First-principles data

Sn₂Pb₂MgSe₅ [R3m, no. 160] by revTPSS (remark: doubtful: it includes the strain energy of another functional's geometry) => formation energy -0.67 eV per atom
MnScLi₂Se₄ [P2/m, no. 10] by AM05 (remark: doubtful: it includes the strain energy of another functional's geometry) => formation energy -1.17 eV per atom
Sn₃Nb₂S₃Se₇ [P3m1, no. 156] by r2SCAN+rVV10 => formation energy -0.66 eV per atom
AlB₄P₃As₂ [R3m, no. 160] by SCAN+rVV10 => formation energy -0.25 eV per atom
AlTiBr₆ [R3̄, no. 148] by r2SCAN => formation energy -1.35 eV per atom
Bi₂Ba₂O₅ [P2₁/c, no. 14] by SCAN => formation energy -2.09 eV per atom
NbIrGe [P-42m] by optB86b-vdW (remark: doubtful: it includes the strain energy of another functional's geometry) => formation energy -0.34 eV per atom
HfCdAg₂SSe₃ [Amm2, no. 38] by r2SCAN => formation energy -0.70 eV per atom
Co₂MgCaSi₂ [P3̄m1, no. 164] by RPA@PBEsol (remark: doubtful: it includes the strain energy of another functional's geometry) => formation energy -0.33 eV per atom
GaNaTe₂ [R3̄m, no. 166] by r2SCAN => formation energy -0.55 eV per atom
Bi₂CuK₅ [R3̄m, no. 166] by PET-OMat-S (machine-learned potential) => formation energy -0.29 eV per atom
GeBiTe₃ [P2₁/m, no. 11] by rev-vdW-DF2 => formation energy -0.11 eV per atom
PoBiBr [P3m1, no. 156] by optB88-vdW => formation energy -0.64 eV per atom
Hf₂MgN [C2/m, no. 12] by PBEsol (remark: doubtful: it relaxed to a cell whose proportions differ from the given one's by over 8%) => formation energy -0.97 eV per atom
Pt10NiPd [P2/m] by r2SCAN => formation energy 0.00 eV per atom
magnesium aluminium oxide [Cmce, no. 64] by MACE-MPA-0 (machine-learned potential) => formation energy -3.01 eV per atom [observed: MgAl2O4 (spinel, Fd-3m): formation enthalpy = -2288 kJ/mol (298 K)]